HfO2 [Pca21], Sc on Hf's site next to a vacancy of O, in its lowest form at each charge by HSE06 (remark: not checked against measurements) => P$_{min}$ (q = +1, E$_F$ at VBM), lowest principal value of the elastic dipole tensor P$_{ij}$ (P > 0 for expansion) -5.6 eV, second-largest principal value of the elastic dipole tensor P$_{ij}$ at q = +1 with the Fermi level at the valence band edge (positive sign for expansion) 2.3 eV, largest principal elastic dipole component, q = +1, Fermi level referenced to and set at the VBM (positive sign for lattice dilation) 4.4 eV
cubic diamond (C), Hf on a lattice site, lowest-energy structure taken separately for each charge by HSE06 => P$_{min}$ (q = 0), lowest principal value of the elastic dipole tensor P$_{ij}$ (P > 0 for expansion) 21.8 eV, intermediate principal elastic dipole component, charge 0 (sign convention: positive = expansive) 58.1 eV, largest principal value of the elastic dipole tensor in charge state 0 (positive for lattice expansion) 58.1 eV
C-type Sc$_2$O$_3$, N–vacancy defect pair (N$_{O}$–V$_{Sc}$), lowest-energy structure taken separately for each charge by r2SCAN (remark: the supercell may bias an open shell's anisotropy; not checked against measurements) => P$_{min}$ (q = +1, E$_F$ at VBM), lowest principal value of the elastic dipole tensor P$_{ij}$ (P > 0 for expansion) -3.3 eV, second-largest principal value of the elastic dipole tensor P$_{ij}$ at q = +1 with the Fermi level at the valence band edge (positive sign for expansion) 2.3 eV, largest principal elastic dipole component, q = +1, Fermi level referenced to and set at the VBM (positive sign for lattice dilation) 3.3 eV
monoclinic ZrO2 [P21/c], Ge on Zr's site next to La on Zr's site, in its lowest form at each charge by DD-r2SCAN (remark: the pair may not be bound; not checked against measurements) => P$_{min}$ (q = -3, E$_F$ at VBM), lowest principal value of the elastic dipole tensor P$_{ij}$ (P > 0 for expansion) 26.4 eV, second-largest principal value of the elastic dipole tensor P$_{ij}$ at q = -3 with the Fermi level at the valence band edge (positive sign for expansion) 32.3 eV, largest principal elastic dipole component, q = -3, Fermi level referenced to and set at the VBM (positive sign for lattice dilation) 41.4 eV
tetragonal rutile SnO$_2$, N at an interstitial site, at the global minimum of its migration energy profile by HSE06 (remark: a rival form or path lies close; the supercell may bias an open shell's anisotropy; not checked against measurements) => P$_{min}$ (q = +1, E$_F$ at VBM), lowest principal value of the elastic dipole tensor P$_{ij}$ (P > 0 for expansion) -2.3 eV, second-largest principal value of the elastic dipole tensor P$_{ij}$ at q = +1 with the Fermi level at the valence band edge (positive sign for expansion) 15.4 eV, largest principal elastic dipole component, q = +1, Fermi level referenced to and set at the VBM (positive sign for lattice dilation) 25.0 eV
bixbyite In2O3 [Ia-3], Mg on In's site next to Zr on In's site, in its lowest form at each charge by r2SCAN (remark: not checked against measurements) => P$_{min}$ (q = 0), lowest principal value of the elastic dipole tensor P$_{ij}$ (P > 0 for expansion) -6.5 eV, intermediate principal elastic dipole component, charge 0 (sign convention: positive = expansive) -5.8 eV, largest principal value of the elastic dipole tensor in charge state 0 (positive for lattice expansion) -5.2 eV
wurtzite GaN, B–In defect pair (B$_{Ga}$–In$_{Ga}$), lowest-energy structure taken separately for each charge by DD-r2SCAN (remark: not checked against measurements) => P$_{min}$ (q = 0), lowest principal value of the elastic dipole tensor P$_{ij}$ (P > 0 for expansion) -8.5 eV, intermediate principal elastic dipole component, charge 0 (sign convention: positive = expansive) -7.9 eV, largest principal value of the elastic dipole tensor in charge state 0 (positive for lattice expansion) -6.6 eV
rhombohedral LaAlO$_3$ [R-3c, No. 167], Sn on the Al site, lowest-energy structure taken separately for each charge by r2SCAN (remark: rough, as the host's stress is far from linear; not checked against measurements) => P$_{min}$ (q = +1, E$_F$ at VBM), lowest principal value of the elastic dipole tensor P$_{ij}$ (P > 0 for expansion) 15.4 eV, second-largest principal value of the elastic dipole tensor P$_{ij}$ at q = +1 with the Fermi level at the valence band edge (positive sign for expansion) 17.7 eV, largest principal elastic dipole component, q = +1, Fermi level referenced to and set at the VBM (positive sign for lattice dilation) 17.7 eV
θ-Al$_2$O$_3$, Hf–Si defect pair (Hf$_{Al}$–Si$_{Al}$), lowest-energy structure taken separately for each charge by DD-r2SCAN (remark: not checked against measurements) => P$_{min}$ (q = 0), lowest principal value of the elastic dipole tensor P$_{ij}$ (P > 0 for expansion) 9.6 eV, intermediate principal elastic dipole component, charge 0 (sign convention: positive = expansive) 17.6 eV, largest principal value of the elastic dipole tensor in charge state 0 (positive for lattice expansion) 31.0 eV
C-type Y$_2$O$_3$, Fe on the Y site, lowest-energy structure taken separately for each charge by DD-r2SCAN (remark: the supercell may bias an open shell's anisotropy; not checked against measurements) => P$_{min}$ (q = -1, E$_F$ at VBM), lowest principal value of the elastic dipole tensor P$_{ij}$ (P > 0 for expansion) -6.1 eV, second-largest principal value of the elastic dipole tensor P$_{ij}$ at q = -1 with the Fermi level at the valence band edge (positive sign for expansion) -4.8 eV, largest principal elastic dipole component, q = -1, Fermi level referenced to and set at the VBM (positive sign for lattice dilation) -2.8 eV
3C-SiC [F-43m], interstitial S, in the lowest form on its migration path by PBEsol (remark: depends on the cell's size; not checked against measurements) => P$_{min}$ (q = 0), lowest principal value of the elastic dipole tensor P$_{ij}$ (P > 0 for expansion) 8.5 eV, intermediate principal elastic dipole component, charge 0 (sign convention: positive = expansive) 15.3 eV, largest principal value of the elastic dipole tensor in charge state 0 (positive for lattice expansion) 48.6 eV
wurtzite BeO [P63mc], Li on Be's site next to interstitial H, in its lowest form at each charge by r2SCAN (remark: not checked against measurements) => P$_{min}$ (q = 0), lowest principal value of the elastic dipole tensor P$_{ij}$ (P > 0 for expansion) 7.4 eV, intermediate principal elastic dipole component, charge 0 (sign convention: positive = expansive) 10.8 eV, largest principal value of the elastic dipole tensor in charge state 0 (positive for lattice expansion) 10.8 eV
quartz (SiO$_2$) [P3$_2$21, No. 154], Ga–Sn defect pair (Ga$_{Si}$–Sn$_{Si}$), lowest-energy structure taken separately for each charge by r2SCAN (remark: the supercell may bias an open shell's anisotropy; not checked against measurements) => P$_{min}$ (q = 0), lowest principal value of the elastic dipole tensor P$_{ij}$ (P > 0 for expansion) -0.1 eV, intermediate principal elastic dipole component, charge 0 (sign convention: positive = expansive) 2.7 eV, largest principal value of the elastic dipole tensor in charge state 0 (positive for lattice expansion) 9.3 eV
2H-AlN, Sc–H defect pair (Sc$_{Al}$–H$_{i}$), lowest-energy structure taken separately for each charge by DD-r2SCAN (remark: not checked against measurements) => P$_{min}$ (q = +1, E$_F$ at VBM), lowest principal value of the elastic dipole tensor P$_{ij}$ (P > 0 for expansion) 9.6 eV, second-largest principal value of the elastic dipole tensor P$_{ij}$ at q = +1 with the Fermi level at the valence band edge (positive sign for expansion) 10.9 eV, largest principal elastic dipole component, q = +1, Fermi level referenced to and set at the VBM (positive sign for lattice dilation) 15.3 eV
tetragonal GeO$_2$, Cr on the Ge site, lowest-energy structure taken separately for each charge by HSE06 (remark: the supercell may bias an open shell's anisotropy; not checked against measurements) => P$_{min}$ (q = 0), lowest principal value of the elastic dipole tensor P$_{ij}$ (P > 0 for expansion) -0.6 eV, intermediate principal elastic dipole component, charge 0 (sign convention: positive = expansive) 0.0 eV, largest principal value of the elastic dipole tensor in charge state 0 (positive for lattice expansion) 2.1 eV
zircon-type ZrSiO$_4$, Ge at an interstitial site, at the global minimum of its migration energy profile by HSE06 (remark: depends on the cell's size; a rival form or path lies close; not checked against measurements) => P$_{min}$ (q = +4, E$_F$ at VBM), lowest principal value of the elastic dipole tensor P$_{ij}$ (P > 0 for expansion) 20.1 eV, second-largest principal value of the elastic dipole tensor P$_{ij}$ at q = +4 with the Fermi level at the valence band edge (positive sign for expansion) 22.8 eV, largest principal elastic dipole component, q = +4, Fermi level referenced to and set at the VBM (positive sign for lattice dilation) 28.8 eV